DFT results

gaseous Ir(OMe)2, name: dimethoxoiridium by CCSD(T)//ωB97X-D3(BJ) (remark: not checked against measurements; a ground state's spin is unsure) -> vertical ionization energy 8.20 eV, adiabatic ionization energy 7.28 eV, vertical electron affinity 1.07 eV, adiabatic electron affinity 1.71 eV
gaseous Ge(SiH3), name: (silyl)germanium by ωB97M-V//ωB97X-D3(BJ) (remark: not checked against measurements) -> vertical ionization energy 7.56 eV, adiabatic ionization energy 7.44 eV, vertical electron affinity 1.43 eV, adiabatic electron affinity 1.56 eV, anion vertical detachment energy 1.64 eV
gaseous MoOCl(OtBu), name: (tert-butoxo)chlorooxomolybdenum by ωB97M-V//ωB97X-D3(BJ) (remark: not checked against measurements) -> vertical ionization energy 8.47 eV, adiabatic ionization energy 7.99 eV, vertical electron affinity 1.40 eV, adiabatic electron affinity 1.60 eV, anion vertical detachment energy 1.75 eV
gaseous AsO2H, name: hydridodioxoarsenic by B2GP-PLYP-D3(BJ)//ωB97X-D3(BJ) (remark: not checked against measurements) -> vertical ionization energy 11.92 eV, adiabatic ionization energy 11.45 eV, vertical electron affinity 0.58 eV, adiabatic electron affinity 1.99 eV, anion vertical detachment energy 3.41 eV
gaseous AlHI, name: hydridoiodoaluminium by B2GP-PLYP-D3(BJ)//ωB97X-D3(BJ) (remark: not checked against measurements) -> vertical ionization energy 7.89 eV, vertical electron affinity 1.21 eV, adiabatic electron affinity 1.76 eV, anion vertical detachment energy 2.12 eV
gaseous NiCpF, name: (cyclopentadienyl)fluoronickel by r²SCAN-D4//ωB97X-D3(BJ) (remark: not checked against measurements) -> vertical ionization energy 8.66 eV, adiabatic ionization energy 8.36 eV, vertical electron affinity 0.90 eV, anion vertical detachment energy 1.70 eV
gaseous PH2(SiMe3), name: (trimethylsilyl)phosphine by CCSD(T)//ωB97X-D3(BJ) (remark: not checked against measurements) -> vertical ionization energy 9.19 eV, adiabatic ionization energy 8.34 eV
gaseous ZrClBr, name: bromochlorozirconium by r²SCAN-D4//ωB97X-D3(BJ) (remark: not a one-electron transition, so may not be a spectrum's first strong band) -> vertical ionization energy 7.54 eV
gaseous RuOCl3, name: trichlorooxoruthenium by ωB97M-V//ωB97X-D3(BJ) (remark: not checked against measurements) -> vertical ionization energy 10.21 eV, adiabatic ionization energy 10.01 eV, vertical electron affinity 3.67 eV, adiabatic electron affinity 4.09 eV, anion vertical detachment energy 4.29 eV
gaseous BiO, name: bismuth monoxide by ωB97M-V//ωB97X-D3(BJ) (remark: not checked against measurements) -> vertical ionization energy 8.26 eV, adiabatic ionization energy 8.24 eV, vertical electron affinity 1.17 eV, adiabatic electron affinity 1.28 eV, anion vertical detachment energy 1.32 eV
gaseous HfCl3(NHMe), name: trichloro(methylamido)hafnium by r²SCAN-D4//ωB97X-D3(BJ) (remark: not checked against measurements) -> vertical ionization energy 9.33 eV, adiabatic ionization energy 8.84 eV, vertical electron affinity 0.23 eV, adiabatic electron affinity 0.62 eV, anion vertical detachment energy 2.06 eV
gaseous MoCl3(NEtMe), name: trichloro(ethylmethylamido)molybdenum by ωB97M-V//ωB97X-D3(BJ) (remark: not checked against measurements) -> vertical ionization energy 8.00 eV, adiabatic ionization energy 7.59 eV, vertical electron affinity 1.51 eV, adiabatic electron affinity 2.23 eV, anion vertical detachment energy 3.16 eV
gaseous AlH(OH2), name: aquahydridoaluminium by CCSD(T)//ωB97X-D3(BJ) (remark: not checked against measurements; a structure keeps a stray imaginary mode) -> vertical ionization energy 7.15 eV, adiabatic ionization energy 6.86 eV, adiabatic electron affinity (the anion is in loosely held pieces) 0.22 eV
gaseous SeF2, name: selenium difluoride by ωB97M-V//ωB97X-D3(BJ) (remark: not checked against measurements) -> vertical ionization energy 10.00 eV, adiabatic ionization energy 9.83 eV, vertical electron affinity 0.17 eV, anion vertical detachment energy 3.33 eV
gaseous Sn(OH)(OiPr), name: hydroxo(isopropoxo)tin by r²SCAN-D4//ωB97X-D3(BJ) (remark: not checked against measurements) -> vertical ionization energy 9.06 eV, adiabatic ionization energy 8.61 eV, vertical electron affinity 0.48 eV, adiabatic electron affinity 0.71 eV, anion vertical detachment energy 1.07 eV
gaseous FeOF2, name: difluorooxoiron by ωB97M-V//ωB97X-D3(BJ) (remark: not checked against measurements; spin-contaminated) -> vertical ionization energy 11.92 eV, anion vertical detachment energy 4.12 eV
gaseous MoO2Cl(OEt), name: chloro(ethoxo)dioxomolybdenum by PBE0-D3(BJ)//ωB97X-D3(BJ) (remark: not checked against measurements) -> vertical ionization energy 11.00 eV, vertical electron affinity 0.97 eV, adiabatic electron affinity 1.90 eV, anion vertical detachment energy 2.65 eV
gaseous Ru(C2H4)(CO), name: carbonyl(ethylene)ruthenium by ωB97M-V//ωB97X-D3(BJ) (remark: not checked against measurements; a ground state's spin is unsure) -> vertical ionization energy 6.98 eV, adiabatic ionization energy 6.80 eV, vertical electron affinity 0.55 eV, adiabatic electron affinity 1.10 eV
gaseous InCl2(OtBu), name: (tert-butoxo)dichloroindium by r²SCAN-D4//ωB97X-D3(BJ) (remark: not checked against measurements) -> vertical ionization energy 9.66 eV, vertical electron affinity 0.81 eV, adiabatic electron affinity 2.16 eV, anion vertical detachment energy 3.24 eV
gaseous MgEt2, name: diethylmagnesium by r²SCAN-D4//ωB97X-D3(BJ) (remark: not checked against measurements) -> vertical ionization energy 7.53 eV, adiabatic ionization energy 7.13 eV, adiabatic electron affinity 0.30 eV, anion vertical detachment energy 0.67 eV
gaseous RhH2F, name: fluorodihydridorhodium by PBE0-D3(BJ)//ωB97X-D3(BJ) (remark: not checked against measurements; a species has a lower, rearranged form) -> vertical ionization energy 9.95 eV, vertical electron affinity 1.04 eV, adiabatic electron affinity 2.20 eV
gaseous GeMeF3, name: trifluoro(methyl)germane by ωB97M-V//ωB97X-D3(BJ) (remark: not checked against measurements) -> vertical ionization energy 13.09 eV, adiabatic ionization energy 11.94 eV, adiabatic electron affinity 0.45 eV, anion vertical detachment energy 2.71 eV
gaseous AuMe(N2), name: (dinitrogen)(methyl)gold by r²SCAN-D4//ωB97X-D3(BJ) (remark: not checked against measurements) -> vertical ionization energy 9.41 eV, adiabatic ionization energy 9.30 eV, adiabatic electron affinity 0.24 eV, anion vertical detachment energy 0.87 eV
gaseous SiHMe2Cl, name: chlorodimethylsilane by ωB97M-V//ωB97X-D3(BJ) (remark: not checked against measurements) -> vertical ionization energy 10.81 eV, adiabatic ionization energy 10.08 eV
gaseous SnH(NMe2), name: (dimethylamido)hydridotin by PBE0-D3(BJ)//ωB97X-D3(BJ) (remark: not checked against measurements) -> vertical ionization energy 8.32 eV, adiabatic ionization energy 7.62 eV, vertical electron affinity 0.45 eV, adiabatic electron affinity 0.65 eV, anion vertical detachment energy 0.82 eV
gaseous TaO(NH2)2, name: diamidooxotantalum by ωB97M-V//ωB97X-D3(BJ) (remark: not checked against measurements) -> vertical ionization energy 7.58 eV, adiabatic ionization energy 7.13 eV, vertical electron affinity 0.70 eV, adiabatic electron affinity 0.77 eV, anion vertical detachment energy 0.82 eV
gaseous TaF4(OiPr), name: tetrafluoro(isopropoxo)tantalum by r²SCAN-D4//ωB97X-D3(BJ) (remark: not checked against measurements) -> vertical ionization energy 11.30 eV, adiabatic ionization energy 9.89 eV, adiabatic electron affinity 0.69 eV, anion vertical detachment energy 1.91 eV
gaseous AsCl2(SMe), name: dichloro(methanethiolato)arsine by ωB97M-V//ωB97X-D3(BJ) (remark: not checked against measurements) -> vertical ionization energy 9.56 eV, adiabatic ionization energy 9.15 eV, vertical electron affinity 0.10 eV, adiabatic electron affinity 1.61 eV, anion vertical detachment energy 3.20 eV
gaseous RuCpCl, name: chloro(cyclopentadienyl)ruthenium by r²SCAN-D4//ωB97X-D3(BJ) (remark: not checked against measurements) -> vertical ionization energy 7.71 eV, adiabatic ionization energy 7.56 eV, vertical electron affinity 0.50 eV
gaseous SiCl2BrI, name: bromodichloroiodosilane by PBE0-D3(BJ)//ωB97X-D3(BJ) -> vertical ionization energy 9.86 eV, adiabatic ionization energy 9.65 eV
gaseous MoCp2Me, name: bis(cyclopentadienyl)(methyl)molybdenum by PBE0-D3(BJ)//ωB97X-D3(BJ) (remark: not checked against measurements) -> vertical ionization energy 5.84 eV, vertical electron affinity 0.41 eV, adiabatic electron affinity 0.66 eV, anion vertical detachment energy 0.77 eV
gaseous SiH3(NC4H8), name: (pyrrolidino)silane by r²SCAN-D4//ωB97X-D3(BJ) (remark: not checked against measurements) -> vertical ionization energy 8.12 eV, adiabatic ionization energy 7.50 eV